Formula; Case; Functional; Remark; Result
gaseous GaMe3(thf)⁺; doublet, cation of: trimethyl(tetrahydrofuran)gallium; ωB97X-D3(BJ); -; zero point energy (ZPE) 6.153 eV
bulk InAs (F-43m) in which 1.56% of the indium sites are occupied by aluminum (impurity density 2.8×10²⁰ cm⁻³); non-SOC calculation, ordered array of charge-neutral dopants, undoped r2SCAN+rVV10 cell parameters; r2SCAN; not checked against measurements; "doped-to-undoped conduction band velocity ratio at the filling level for one electron per dopant, corrected for supercell band folding 1; spectral weight of the unfolded conduction band at the level corresponding to one electron per dopant 100 %; Al character of the CB (at EF for 1 e⁻ per dopant) 0.5 %; projection of the pristine host conduction band onto the atom the dopant replaces, at the Fermi energy assuming one electron per dopant 1.0 %"